First-principles data

formula & space group & method & calculated band gap [eV] \\
\hline
PtAu2 & C2/m & hybrid DFT (HSE06) & 0.00 \\
LiNb$_{2}$O$_{4}$ & #58 & DFT (r2SCAN) & 0.00 \\
In$_{2}$Pd$_{3}$Pt$_{2}$ & #12 & DFT (r2SCAN) & 0.00 \\
SnCl$_{4}$·5H$_{2}$O & #15 & hybrid DFT (HSE06) & 4.91 \\
Ni4PdAlAs & P4/mmm & hybrid DFT (HSE06) & 0.00 \\
K$_{2}$H$_{2}$P$_{2}$O$_{6}$·2H$_{2}$O & #14 & hybrid DFT (HSE06) & 6.84 \\
CdHgSe$_{2}$ & #122 & hybrid DFT (HSE06) & 0.67 \\
F$_{8}$La$_{2}$Sr & #8 & hybrid DFT (HSE06) & 9.01 \\